Calculated properties

gaseous ZrF4(C2H4) was studied in PBE0-D3(BJ), where its shortest Zr-F bond in the coordination sphere of the central atom equals 1.891 Å, its longest Zr-F bond length, centre to ligand equals 1.903 Å, its shortest Zr-C bond in the coordination sphere of the central atom equals 3.041 Å, its longest Zr-C bond length, centre to ligand equals 3.044 Å, its IAO partial charge of the central Zr atom equals 1.94 e and its q(Zr) of the central atom from Bader analysis equals 2.77 e.

gaseous ZrF4(C2H4)⁻ (doublet, anion of: (ethylene)tetrafluorozirconium) was studied in ωB97X-D3(BJ), where its min. Zr-F distance (centre to ligand) equals 1.972 Å, its longest center-to-ligand Zr–F distance equals 1.990 Å, its distance from central Zr to ligand C equals 2.439 Å, its smallest C2H4-Zr-F angle equals 84 degrees, its largest C2H4-Zr-F angle equals 123 degrees and its smallest F–Zr–F valence angle equals 93 deg.

gaseous ZrF4(SMe2)⁻ (doublet, in loosely held pieces, anion of: (dimethyl sulfide)tetrafluorozirconium) was studied in ωB97X-D3(BJ), where its closest Zr-F distance equals 1.939 Å and its distance between Zr and S equals 2.552 Å.

gaseous ZrF4(OH2) (name: aquatetrafluorozirconium) was studied in ωB97X-D3(BJ), where its min. Zr-F distance (centre to ligand) equals 1.906 Å, its longest center-to-ligand Zr–F distance equals 1.927 Å, its distance between Zr and O equals 2.390 Å, its smallest F–Zr–F valence angle equals 100 deg, its largest fluorine–zirconium–fluorine bond angle equals 120 deg and its smallest F–Zr–O bond angle equals 76 deg.

gaseous ZrF4(PH3)⁺ (doublet, in loosely held pieces, cation of: tetrafluoro(phosphine)zirconium) was studied in ωB97X-D3(BJ), where its closest Zr-F distance equals 1.876 Å and its distance between Zr and P equals 4.290 Å.